Simulation summary

ωB97X-D3(BJ) gives gaseous Rh(CO)(PMe3) (name: carbonyl(trimethylphosphine)rhodium) a vibrational zero-point energy of 3.343 eV. B2GP-PLYP-D3(BJ)//ωB97X-D3(BJ) gives gaseous SiH3(CF3) (name: (trifluoromethyl)silane) (remark: not checked against measurements) an ionisation energy (vertical) of 12.30 eV. r2SCAN on r2SCAN+rVV10 geometries gives a surface O atom (bonded to H and Si, and to Mg of the adsorbate; 0.1 Å below the adsorbate-free surface's top heavy atom) beside the adsorbed product of the step Mg-O-H* + Hf(NMe2)4 → Mg-O-Hf(NMe2)3* + HNMe2 (earlier: MgCp2 binds at O-H and loses Cp as CpH, then H2O replaces the grafted group's Cp with OH, releasing CpH) on α-cristobalite SiO2(101) surface with 4.9 single silanol groups per nm² (0.61 nm⁻² coverage) (remark: the product may have lower forms) a ground-state QTAIM charge of O of -1.51 e and an O Bader charge (core-hole state, incl. hole charge) of -1.03 e. PBEsol on r2SCAN geometries predicts that one impact of a neutral 8 eV He atom on bare W(100) (incident along the normal, on a line that passes 0.42 Å from W at the top and 1.76 Å from W 1.5 Å below the top, slab at 0 K, at the moment of the greatest force on the projectile) (remark: not checked against measurements; one trajectory, not a mean) has a relative potential energy (reference: substrate at rest, projectile far from the surface) of 7.02 eV. B2GP-PLYP-D3(BJ)//ωB97X-D3(BJ) predicts that the gas-phase dissociative ionization e⁻ + SnH2(py) → SnH2 + pyridine⁺ + 2 e⁻ (py: pyridine) (remark: not checked against measurements) has a minimum energy thermochemically required for the reaction at 0 K of 10.12 eV. RPBE predicts that a single Ta adatom on bare TiN(100) (unreacted with the surface) (remark: the same calculation in r2SCAN+rVV10 missed its lab check) has an atomic binding energy to the surface, referenced to the atom in vacuum (positive if bound) of 3.42 eV. harmonic transition-state theory on RPBE//rev-vdW-DF2 predicts that the reaction SiCl4* → SiCl3* + Cl* on Ru/Si-terminated CsCl-type RuSi(110) (remark: DFT didn't follow the whole path; the reactant is unbound in this method, so this means little) has a log10 of the forward rate constant in s⁻¹ at 200 °C of 0.7, a log10 of the forward rate constant in s⁻¹ at 300 °C of 2.7 and a log10 of the forward rate constant in s⁻¹ at 400 °C of 4.2. r2SCAN with semicore states predicts that a Ga atom (bonded to 4 O at 1.83 to 1.86 Å) in amorphous InGaZnO4 of low density (5.53 g/cm³) (defect-free, quenched sample 5) (remark: such values missed their lab check; a learned potential made the glass) has a gallium-71 quadrupolar coupling C_Q of -5.6 MHz. rev-vdW-DF2//r2SCAN+rVV10 predicts that the reaction Si-H* + B2H6 → Si-B2H5* + H2 (ligand exchange on a hydrogen-ended surface) on Si(100)-(2×1), with one H on each dimer atom (1.18 nm² cell) (remark: not checked against measurements; other bonds change too) has a net reaction energy including product desorption, from separated reactants to separated products of -0.05 eV, a reaction energy to the adsorbed product state, referenced to the separated reactants, before desorption of -0.10 eV and a desorption energy of the gaseous product of 0.05 eV. r2SCAN meta-GGA gives an ordered alloy formed by replacing 1 out of every 16 C atoms with N in carbon (C) (space group Fd-3m) (charge-neutral C15N cell with R3m symmetry, sheared on the (111) plane in the [11-2] direction, remaining stresses relaxed to zero) (remark: the cell distorts with no load, and only one orientation of that was followed) a τ_true(γ = 9.6%) of 33.6 GPa. DD-PBE0 on HSE06 geometries predicts that a Ti–vacancy defect pair (Ti_Si–V_Si) in 4H-carborundum (space group P63mc) (4H polytype, charge -2, spin 1, on the hexagonal site of Si and the quasi-cubic site of Si, about Cs symmetry, nucleus: Si with 4 C at 1.83 to 1.91 Å, 1.83 Å from the atom with the most spin, mean of 2 alike, the 3rd highest in isotropic coupling's size of 3 such) has a spin density integrated over the atom's Voronoi cell of 0.011 electrons. r2SCAN meta-GGA predicts that the Co-doped (11-21)[1-100] symmetric tilt GB in hcp Ru (Γ = 1/0.84 atoms/nm²) (remark: not checked against measurements; the host has moments that may be an artifact) has an E(solute at its most stable site on either fracture surface) − E(solute on a substitutional site in bulk Ru) of -0.92 eV. rev-vdW-DF2 gives the reaction NH* + O* → OH* + N* on Si-terminated CoSi2(111) precovered with 16.1 Si per nm² (surface cell area 1.12 nm²) (remark: this method missed its lab check on clean surfaces' barriers) an activation energy Ea (reference: reactants adsorbed separately) of 0.49 eV and a ΔEa,app (covered − clean), with gas-phase reference states of 0.00 eV. HISS predicts that Pt incorporated on the Ga sublattice in gallium monoarsenide (GaAs) (N↑ − N↓ equivalent to 0 μB at q = -1 and 1 μB at q = -2) (remark: the spin is unsure; a lower electronic state was found; such values missed their lab check) has an Eem^vert (e⁻ capture, initial q = -1) of 0.21 eV, a vertical optical ionization energy, electron to the conduction band, initial charge state -2 of 0.70 eV, a vertical emission energy for radiative capture of a hole by the defect in charge state -2 of 1.01 eV and a vertical photoionisation energy for hole release from charge state -1 of 1.51 eV. one-shot HSE06 on r2SCAN+rVV10 orbitals and geometries predicts that a substrate-free ZrO2 film 6 cation layers thick, cut parallel to the (010) plane of the antipolar Pbca crystal (each surface loses 2 O per 51 Å² cell and gains 2 F per O lost, hkl referred to a 10.1 × 5.3 × 5.1 Å cell) (remark: this method missed its lab check; the k-mesh can miss a band edge) has an IP (bulk VBM, average of both sides) of 9.07 eV. HSE06 hybrid DFT predicts that a N monovacancy in β-trisilicon tetranitride (nitrogen site having 3 silicon neighbours, mean distance 1.74 Å, excess of spin-up over spin-down worth 1 μB at charge 0 and 0 μB at charge -1, charge 0 relaxed to a metastable form) (remark: from an extrapolated curve; such barriers missed their lab check, and real ones can be far lower) has a classical thermal barrier for electron capture from the 1D configuration-coordinate model, starting charge state 0 of 0.86 eV.